Simulation summary

PET-MAD corrected by r2SCAN, by classical dynamics predicts that sodium barium hydride (Na$_3$BaH$_5$) (Cmcm) (element: H, temperature: 600, vacancies: 2) has a log10 of H's tracer diffusion coefficient (or its upper limit) at 600 K with 2% of its sites empty, in dynamics under a potential corrected by DFT of -6.32 cm²/s, a log ionic conductivity of H (or its upper limit) at 600 K with 2% of its sites empty of -1.29 log₁₀ of S/cm and an activation energy of H's diffusion with 2% of its sites empty, in dynamics under a potential corrected by DFT of 0.49 eV.

PET-MAD corrected by r2SCAN, by classical dynamics gives calcium lanthanum hydride (CaLa$_3$H$_{11}$) (R3m) (element: H, temperature: 600, vacancies: 2) a log10 of H's tracer diffusion coefficient (or its upper limit) at 600 K with 2% of its sites empty, in dynamics under a potential corrected by DFT of -5.00 cm²/s, a log ionic conductivity of H (or its upper limit) at 600 K with 2% of its sites empty of 0.54 log₁₀ of S/cm and an activation energy of H's diffusion with 2% of its sites empty, in dynamics under a potential corrected by DFT of 0.20 eV.